Calculated properties

r2SCAN+rVV10 run on hydroxylated anatase TiO2(001), with 4.7 terminal OH per nm², surface O atom (bonded to H and 2 Ti; 1.1 Å below the adsorbate-free surface's top heavy atom) beside the adsorbed product of the step O-TiCl3* + H2O → O-TiCl2(OH)* + HCl (earlier: TiCl4 binds at O-H and loses Cl as HCl), coverage 0.78 per nm² (remark: the real surface's full reconstruction is left out; the product may have lower forms) finished: internuclear distance of the oxygen-hydrogen bond = 0.97 Å, min. O-Ti bond distance = 1.93 Å, maximum bond distance r_max(O–Ti) = 2.19 Å
r2SCAN+rVV10 run on clean (0001) surface of hexagonal La2O3, surface O atom (bonded to H and 3 La; donating an H bond to Br; 0.4 Å above the adsorbate-free surface's top heavy atom) beside reacted HBr (split into Br (on La) and H (on O)), coverage 0.83 per nm² (remark: other products may be lower) finished: internuclear distance of the oxygen-hydrogen bond = 0.97 Å, min. O-La bond distance = 2.45 Å, maximum bond distance r_max(O–La) = 2.61 Å, hydrogen-bond distance from the donated H to the Br acceptor = 2.57 Å
r2SCAN+rVV10 run on Si(110) with a full monolayer of H, one bound to each top Si atom, O atom (in OH; bonded to H, and to Si of the surface; donating an H bond to O; one of 2 alike) of reacted H2O2 (split into 2 × OH (on Si)), coverage 0.80 per nm² (remark: other products may be lower) finished: internuclear distance of the oxygen-hydrogen bond = 0.97 Å, distance from adsorbate O to the bonded surface Si atom = 1.66 Å, hydrogen-bond distance from the donated H to the O acceptor = 1.85 Å, height above the topmost non-hydrogen atom of the adsorbate-free surface = -0.6 Å